Calculated properties

crystal  case  theory  remark  result
Si2Cl6 adsorbed on Si-terminated PtSi(011) (axes b < a < c) precovered with 5.1 F per nm²  1.58 nm² cell  r²SCAN+rVV10//rev-vdW-DF2  the same calculation in rev-vdW-DF2 missed its lab check on clean surfaces  adsorption energy (negative if bound) -0.53 eV; change in adsorption energy from the clean surface (positive if weaker) 0.04 eV
H2O(ads) on Ir(211) precovered with cyclopentadienyl (Cp) groups at 1.6 per nm²  slab cell with a surface area of 1.82 nm²  r²SCAN+rVV10//rev-vdW-DF2  the same calculation in rev-vdW-DF2 missed its lab check on clean surfaces  adsorption energy (negative if bound) -0.80 eV